Computed values

(110)-oriented fcc Ni surface, 14.7 Å film / revPBE (remark: doubtful: it includes the strain energy of another functional's geometry) / surface energy σ 2.5 J m⁻²; vs measured: Ni (Fm-3m): mean surface energy 2.3 J/m²
(001)-oriented beta-SbO$_{2}$ surface [C2/c], 11.7 Å film / LDA / surface energy σ 1.8 J m⁻²
(001)-oriented orthorhombic Ta$_{2}$TiC$_{3}$ surface [Immm], 4.7 Å film / PBE / surface energy σ 3.9 J m⁻²
(100)-oriented tetragonal ScBS$_{3}$ surface [I$\bar{4}$m2], 6.8 Å film / MACE-MPA-0 (machine-learned potential) / surface energy σ 0.4 J m⁻²
YCu2Er [Fm-3m], (110) surface, 4.8 Å film / PBEsol / surface energy σ 1.1 J m⁻²
(010)-oriented monoclinic Si$_{2}$CGe surface [Cm], 3.5 Å film / PBEsol / surface energy σ 0.7 J m⁻²
(100)-oriented orthorhombic PtSi surface [Pnma], 11.2 Å film / PBE (remark: doubtful: it includes the strain energy of another functional's geometry) / surface energy σ 1.5 J m⁻²
(11$\bar{2}$0)-oriented hexagonal CeNiAs surface [P6$_{3}$/mmc], 8.1 Å film / SevenNet-0 (machine-learned potential) / surface energy σ 1.1 J m⁻²
GeSi2N4 [P21/m], (010) surface, 4.5 Å film / PET-MAD-S 1.6 (machine-learned potential) / surface energy σ 2.8 J m⁻²
(111)-oriented cubic IrSn$_{2}$ surface [Fm$\bar{3}$m], 14.7 Å film / LDA (remark: doubtful: it includes the strain energy of another functional's geometry) / surface energy σ 1.0 J m⁻²
(11$\bar{2}$0)-oriented trigonal AgInSn surface [P3m1], 5.2 Å film / r2SCAN+D3(BJ) (remark: doubtful: it includes the strain energy of another functional's geometry) / surface energy σ 0.6 J m⁻²
(11$\bar{2}$0)-oriented rhombohedral In$_{4}$AlP$_{3}$As$_{2}$ surface [R3m], 6.2 Å film / PBE (remark: doubtful: it includes the strain energy of another functional's geometry) / surface energy σ 0.6 J m⁻²
(111)-oriented cubic NaTh$_{3}$ surface [Pm$\bar{3}$m], 5.7 Å film / r2SCAN+SOC / surface energy σ 0.8 J m⁻²
(110)-oriented chalcopyrite CuGaSe$_{2}$ surface, 6.0 Å film / SevenNet-l3i5 (machine-learned potential) / surface energy σ 0.3 J m⁻²
(010)-oriented orthorhombic IrPtSi$_{2}$ surface [Pmc2$_{1}$], 6.0 Å film / PBEsol / surface energy σ 2.2 J m⁻²
(11$\bar{2}$0)-oriented trigonal MgCd$_{2}$ZnO$_{4}$ surface [P3m1], 5.1 Å film / LDA (remark: doubtful: it includes the strain energy of another functional's geometry) / surface energy σ 1.2 J m⁻²
(100)-oriented orthorhombic ScAlPAs surface [Pmn2$_{1}$], 6.1 Å film / PBE / surface energy σ 0.7 J m⁻²
(10$\bar{1}$0)-oriented hexagonal YAgSi surface [P$\bar{6}$2m], 6.0 Å film / PBEsol / surface energy σ 1.7 J m⁻²
V2NbTa2C5 [Immm], (010) surface, 8.8 Å film / PET-OMat-S (machine-learned potential) / surface energy σ 1.1 J m⁻²
(010)-oriented orthorhombic HfSiO$_{4}$ surface [Cmmm], 6.6 Å film / r2SCAN / surface energy σ 1.2 J m⁻²
(001)-oriented monoclinic CoNiSi$_{2}$ surface [P2$_{1}$], 13.3 Å film / PBEsol / surface energy σ 1.5 J m⁻²
(11$\bar{2}$0)-oriented rhombohedral NaMoSO surface [R3m], 7.6 Å film / r2SCAN+rVV10 (remark: doubtful: it includes the strain energy of another functional's geometry) / surface energy σ 0.3 J m⁻²
(10$\bar{1}$1)-oriented hexagonal Lu$_{2}$O$_{3}$ surface, 8.1 Å film / r2SCAN (remark: doubtful: it includes the strain energy of another functional's geometry) / surface energy σ 1.1 J m⁻²
(110)-oriented tetragonal Pb$_{3}$S$_{2}$Se surface [I4/mmm], 9.0 Å film / PBEsol / surface energy σ 0.3 J m⁻²
Sn3SeTe2 [P-3m1], (10-10) surface, 15.1 Å film / LAK (remark: doubtful: it includes the strain energy of another functional's geometry) / surface energy σ 0.1 J m⁻²
(10$\bar{1}$0)-oriented delta-AuSn surface, 15.0 Å film / PBE (remark: doubtful: it includes the strain energy of another functional's geometry) / surface energy σ 0.5 J m⁻²
(0001)-oriented hexagonal K$_{3}$P surface [P6$_{3}$/mmc], 20.3 Å film / PET-OMat-S (machine-learned potential) / surface energy σ 0.2 J m⁻²
(001)-oriented cubic MoAl$_{12}$ surface [Im$\bar{3}$], 7.6 Å film / PBE / surface energy σ 1.1 J m⁻²
GaAlNP [P3m1], (11-20) surface, 5.2 Å film / PBE / surface energy σ 0.6 J m⁻²
(100)-oriented monoclinic InSn surface [C2/m], 10.8 Å film / revPBE / surface energy σ 0.2 J m⁻²
(11$\bar{2}$0)-oriented trigonal SiC$_{2}$ surface [P$\bar{3}$m1], 8.7 Å film / PET-OMat-S (machine-learned potential) / surface energy σ 1.8 J m⁻²
(10$\bar{1}$1)-oriented rhombohedral GeBi$_{2}$Se$_{2}$Te$_{2}$ surface [R$\bar{3}$m], 3.6 Å film / r2SCAN (remark: doubtful: it includes the strain energy of another functional's geometry) / surface energy σ 0.3 J m⁻²